DFT results

compound, symmetry, system, theory, remark, result
monoclinic zirconium(IV) oxide, P21/c, N–Sr defect pair (N_O–Sr_Zr), r2SCAN, N_O–Sr_Zr(0) is lower with its parts further apart, metastable transition level above valence band (+1/0) 1.15 eV
ScHf2TaCo8, R3m, -, r2SCAN + spin-orbit coupling, -, "orbital moments (spins along c, Sc) -0.028 μB; orbital moments (spins along c, Ta) 0.016 μB; orbital moments (spins along a, Sc) -0.018 μB; orbital moments (spins along a, Ta) 0.013 μB"
P63/m Nb3Te4(10-10) on Pn-3m Cu2O(110), -, -, r2SCAN+rVV10, this method failed a lab check: work of separation, work of separation 1.48 J/m²
InAu3La, Cmcm, -, r2SCAN, -, field gradient's asymmetry (La) 0.30
Ga3PtY3, C2/m, -, r2SCAN, -, field gradient Vzz (Pt) 21.2 ×10²¹ V/m²; field gradient's asymmetry (Pt) 0.19
LaBaSi2, Amm2, -, r2SCAN, -, field gradient Vzz (Ba) 4.26 ×10²¹ V/m²; field gradient's asymmetry (Ba) 0.42; quadrupole coupling size (Ba) 24.3 MHz; highest NQR line (Ba) 12.5 MHz; field gradient Vzz (La) 7.56 ×10²¹ V/m²; field gradient's asymmetry (La) 0.80
Sn4Pt3IrLa2, P-4m2, -, r2SCAN, -, field gradient Vzz (Ir) -11.9 ×10²¹ V/m²; field gradient's asymmetry (Ir) 0.00
NaHF2, Pnnm, at 300 K, r2SCAN, -, median lifetime (heat carriers) 3.8 ps
PaSmSe4, C2/m, -, r2SCAN+rVV10, 4f levels left out, formation energy with spin-orbit coupling -1.766 eV/atom
BeZn3Se4, I-42m, -, r2SCAN, -, hole polaron mass 0.74 m_e
LiAg2PbF8, P1, -, r2SCAN, -, hole mass (at 16° from c) 5.6 m_e; hole mass (at 23° from the normal to the ac plane) 31 m_e; hole mass (at 23° from a) 34 m_e
6H-perovskite Ir2Ba3NaO9, -, -, r2SCAN shifted to the HSE06 gap, -, refractive index at 589 nm 2.21
PtMg7Ge2, P3m1, -, r2SCAN, -, field gradient Vzz (Pt) -21.3 ×10²¹ V/m²; field gradient's asymmetry (Pt) 0.00
PtRb4P2, R-3m, -, r2SCAN+rVV10 shifted to the HSE06 gap, -, direct absorption at 589 nm 28 per μm
rhombohedral BaTiO3(11-20) on tetragonal Bi2O2Se(103), -, -, r2SCAN+rVV10 with HSE06 band edges, -, conduction offset (film less substrate) 0.99 eV
Sn3AuTe4, R3m, 197Au Mössbauer parameters, r2SCAN+rVV10, -, quadrupole splitting (Au) -0.51 mm/s; field gradient Vzz (Au) -4.83 ×10²¹ V/m²; field gradient's asymmetry (Au) 0.00